{"formula": "PdNiGe2", "sg": "Pmc21", "case": "(0 1 0) surface plane, film 6.0 angstroms in thickness", "xc": "r2SCAN", "workfunction [eV]": 4.2}
{"formula": "Al5P4As", "sg": "R3m", "case": "(11-20) surface plane, film 5.9 angstroms in thickness", "xc": "PBE", "nearest-neighbor distance averaged over all atoms [Å]": 2.364, "film thickness (nucleus to nucleus) [Å]": 4.556, "minimum distance between any two atoms [Å]": 2.332}
{"formula": "iron palladium (FePd)", "sg": "R-3m", "case": "(11-20) surface plane, film 9.5 angstroms in thickness", "xc": "r2SCAN", "net magnetic moment μ [Bohr magnetons per atom]": 1.7}
{"formula": "MoReS2Te2", "sg": "Imm2", "case": "In on the Re site, site fraction 1/4", "xc": "r2SCAN", "density of electronic states g(E) within roughly 0.4 eV on either side of the Fermi level [states/eV per atom]": 0.368}